Calculated properties

Q: What does r²SCAN ΔSCF give for an interstitial H atom paired with a C substitutional on O in corundum (aluminium oxide) (charge +3, atom: C with 1 H at 1.06 Å, 2 O at 1.47 to 1.51 Å and 2 Al at 2.14 to 2.25 Å, part of the defect) (remark: such values missed their lab check)?
A: The C 1s initial-state CLS vs. C_Al (q = +1) is -2.97 eV.